Computed values

With r2SCAN+rVV10//rev-vdW-DF2, we obtain for adsorbed PF₃ on the Al/Ru-terminated (110) surface of RuAl (A = 1.01 nm²) (remark: not checked against measurements; a forced packing, past saturation; the slab's lower magnetic state isn't used) a mean adsorption energy (per adsorbate, negative for favorable adsorption) at a surface density of 6.9 nm⁻² of -1.71 eV. Calculations on adsorbed CH₃ on the Co/Si-terminated (110) surface of CoSi₂ (A = 1.21 nm²) with optB88-vdW//rev-vdW-DF2 (remark: not checked against measurements) yield a mean adsorption energy (per adsorbate, negative for favorable adsorption) at a surface density of 11.5 nm⁻² of -1.63 eV. Calculations on atomic zinc overlayer on the ruthenium (0001) surface (A = 1.02 nm²) with optB88-vdW//rev-vdW-DF2 (remark: not checked against measurements) yield a mean adsorption energy (per adsorbate, negative for favorable adsorption) at a surface density of 1.0 nm⁻² of -1.59 eV and a mean adsorption energy (per adsorbate, negative for favorable adsorption) at a surface density of 15.7 nm⁻² of -1.82 eV. Calculations on an adsorbed NO layer on N-terminated ε-phase TaN(101̄1) (A = 1.12 nm²) with r2SCAN+rVV10//rev-vdW-DF2 (remark: not checked against measurements; the surface itself rearranges; at best metastable in rev-vdW-DF2; may be too high, as it was run without spin) yield a mean adsorption energy (per adsorbate, negative for favorable adsorption) at a surface density of 6.3 nm⁻² of -3.15 eV. With rev-vdW-DF2, we obtain for the NO(ads) layer on NiSi(010) (Ni/Si-term., b < a < c) (A = 1.16 nm²) (remark: not checked against measurements; the surface itself rearranges; at best metastable in rev-vdW-DF2; a forced packing, past saturation) a mean adsorption energy (per adsorbate, negative for favorable adsorption) at a surface density of 14.7 nm⁻² of -1.37 eV. With r2SCAN+rVV10//rev-vdW-DF2, we obtain for an adlayer of iPr-dad on Si-terminated NiSi2(111) (1.54 nm² cell, iPr-dad: 1,4-diisopropyl-1,4-diazabutadiene) (remark: not checked against measurements; the surface itself rearranges; a forced packing, past saturation) a mean adsorption energy (per adsorbate, negative for favorable adsorption) at a surface density of 2.6 nm⁻² of -1.31 eV and a mean adsorption energy (per adsorbate, negative for favorable adsorption) at a surface density of 3.3 nm⁻² of 0.21 eV. With r2SCAN+rVV10//rev-vdW-DF2, we obtain for adsorbed CH₃ on the Co/Si-terminated (100) surface of CoSi (A = 1.17 nm²) (remark: not checked against measurements; the surface itself rearranges; the slab's lower magnetic state isn't used) a mean adsorption energy (per adsorbate, negative for favorable adsorption) at a surface density of 11.1 nm⁻² of -1.49 eV and a mean adsorption energy (per adsorbate, negative for favorable adsorption) at a surface density of 11.9 nm⁻² of -1.32 eV. Calculations on CO* on Ir(111) (A = 1.03 nm²) with r2SCAN+rVV10//rev-vdW-DF2 yield a mean adsorption energy (per adsorbate, negative for favorable adsorption) at a surface density of 1.0 nm⁻² of -2.43 eV, a mean adsorption energy (per adsorbate, negative for favorable adsorption) at a surface density of 3.9 nm⁻² of -2.40 eV, a mean adsorption energy (per adsorbate, negative for favorable adsorption) at a surface density of 5.8 nm⁻² of -2.34 eV, a mean adsorption energy (per adsorbate, negative for favorable adsorption) at a surface density of 7.8 nm⁻² of -2.28 eV, a mean adsorption energy (per adsorbate, negative for favorable adsorption) at a surface density of 9.7 nm⁻² of -2.18 eV and a mean adsorption energy (per adsorbate, negative for favorable adsorption) at a surface density of 11.6 nm⁻² of -2.05 eV. Calculations on adsorbed NO on the Hf/N-terminated (100) surface of HfN (A = 1.03 nm²) with optB88-vdW//rev-vdW-DF2 (remark: not checked against measurements; the surface itself rearranges; at best metastable in rev-vdW-DF2; a structure isn't fully relaxed; may be far too high, as forms that rebuild the surface were set aside) yield a mean adsorption energy (per adsorbate, negative for favorable adsorption) at a surface density of 7.8 nm⁻² of -2.67 eV. With rev-vdW-DF2, we obtain for CO* on Mo(111) (A = 1.2 nm²) (remark: the surface itself rearranges; at best metastable in rev-vdW-DF2; lies above a mixture of thinner and denser layers in rev-vdW-DF2) a mean adsorption energy (per adsorbate, negative for favorable adsorption) at a surface density of 18.3 nm⁻² of -1.04 eV. Calculations on adsorbed PF₃ on the Al/Ni-terminated (110) surface of NiAl (A = 0.94 nm²) with r2SCAN+rVV10//rev-vdW-DF2 (remark: not checked against measurements) yield a mean adsorption energy (per adsorbate, negative for favorable adsorption) at a surface density of 1.1 nm⁻² of -1.39 eV, a mean adsorption energy (per adsorbate, negative for favorable adsorption) at a surface density of 2.1 nm⁻² of -1.40 eV, a mean adsorption energy (per adsorbate, negative for favorable adsorption) at a surface density of 3.2 nm⁻² of -1.41 eV, a mean adsorption energy (per adsorbate, negative for favorable adsorption) at a surface density of 4.3 nm⁻² of -1.41 eV and a mean adsorption energy (per adsorbate, negative for favorable adsorption) at a surface density of 5.3 nm⁻² of -1.21 eV. With RPBE//rev-vdW-DF2, we obtain for adsorbed C₆H₆ on the N/Ti-terminated (100) surface of TiN (A = 1.07 nm²) (remark: not checked against measurements) a mean adsorption energy (per adsorbate, negative for favorable adsorption) at a surface density of 0.9 nm⁻² of 0.36 eV, a mean adsorption energy (per adsorbate, negative for favorable adsorption) at a surface density of 1.9 nm⁻² of 0.47 eV and a mean adsorption energy (per adsorbate, negative for favorable adsorption) at a surface density of 2.8 nm⁻² of 0.43 eV.